Crystal	System	Functional	Remark	Result
reaction Ru(chd)(CO)2* → Ru(CO)2* + chd* on Al/Ru-terminated RuAl(110)	chd: 1,3-cyclohexadiene	optB88-vdW//rev-vdW-DF2	this method puts whole depositions too far uphill	ΔEr (each adsorbed species calculated separately) 0.15 eV
α-cristobalite SiO2(101) with a single-silanol density of 4.9 nm⁻²	reaction Zr-O-H* + SiH3(NiPr2) → Zr-O-SiH3* + HNiPr2 (next cycle's ligand exchange; following O-H* + ZrCl4 → O-ZrCl3* + HCl and then O-ZrCl3* + H2O → O-ZrCl2(OH)* + HCl and then O-ZrCl2(OH)* + H2O → O-ZrCl(OH)2* + HCl and then O-ZrCl(OH)2* + H2O → O-Zr(OH)3* + HCl; the grafted Zr is bonded to one O and one OH of the surface), computational cell spanning 1.63 nm^2	RPBE//r2SCAN+rVV10	not checked against measurements; the by-product is still bonded	net energy change for adsorption plus surface reaction, starting from separated reactants and excluding product desorption -0.14 eV; gaseous product desorption energy -0.53 eV
Ru(10-10) whose terrace holds 1.1 Br atoms per nm²	etch step *Ru + *Br → RuBr(g) (the Ru is an adatom, and takes Br from the terrace), in-plane supercell area: 0.92 nm2	rev-vdW-DF2//r2SCAN+rVV10	not checked against measurements; another form of the site takes a further ligand with no barrier; its electronic state is in doubt; r2SCAN+rVV10's magnetism here may be an artefact	ΔE to the adsorbed final state, prior to desorption -0.07 eV
the reaction CCCHCC* → CCHCC* + C* on Al/Cu-terminated θ-CuAl2(101)	-	RPBE//rev-vdW-DF2	not checked against measurements; the surface itself rearranges	ΔEr (each adsorbed species calculated separately) 0.96 eV